Calculated properties

Q: What does PET-OMat-S (machine-learned potential) give for Ba substituting for Y in β-Y2Si2O7 in C2/m (1 in 6)?
A: The substitution energy E_sub is 3.9 eV.

Task: estimate the r2SCAN result for zirconium at the barium position (4-fold site) in palmierite-type Ba3Nb2O8 (1/6 substitution).
Answer: substitution energy E_sub 4.4 eV

Q: What does optB88-vdW give for Mg substituting for Ti in Ti2PdAl8 in P4/mmm (1 in 8) (remark: doubtful: it includes the strain energy of another functional's geometry)?
A: The substitution energy E_sub is 1.7 eV.

Task: estimate the HSE06 result for hafnium at the calcium position (14-fold site) in Ca3Pd2 in R-3 (1/18 substitution).
Answer: substitution energy E_sub 0.4 eV

Task: estimate the TPSS result for I substituting for Cl in SrHOCl in P63mc (1 in 8) (remark: doubtful: it includes the strain energy of another functional's geometry).
Answer: substitution energy E_sub 1.3 eV

Q: What does PBEsol give for tantalum at the tungsten position (next to 9 Al and 3 Cu) in W2AgCuAl8 in P312 (1/6 substitution)?
A: The substitution energy E_sub is -0.2 eV.

Q: What does SCAN give for sodium at the silicon position in A15 Cr3Si (1/8 substitution) (remark: doubtful: it includes the strain energy of another functional's geometry)?
A: The substitution energy E_sub is 6.6 eV.

Task: estimate the HSE06 result for molybdenum at the titanium position in ilmenite-type NiTiO3 (1/8 substitution) (remark: not the ground state; doubtful: it includes the strain energy of another functional's geometry).
Answer: substitution energy E_sub 4.5 eV

Task: estimate the SevenNet-0 (machine-learned potential) result for manganese at the titanium position in ZrTiTa2Si8 in Pmm2 (1/4 substitution).
Answer: substitution energy E_sub 1.6 eV

Q: What does LDA give for Hg substituting for Ga (next to 1 As and 3 P) in Ga3P2As in P63mc (1 in 24) (remark: doubtful: it includes the strain energy of another functional's geometry)?
A: The substitution energy E_sub is 1.6 eV.

Task: estimate the HSE06 result for Ag substituting for Rh (next to 8 Rh and 4 V) in VRh6Ga in P4/mmm (1 in 24) (remark: doubtful: it includes the strain energy of another functional's geometry).
Answer: substitution energy E_sub 1.6 eV

Q: What does SevenNet-0 (machine-learned potential) give for zinc at the lithium position in Li2CaGe in Fm-3m (1/32 substitution)?
A: The substitution energy E_sub is 0.2 eV.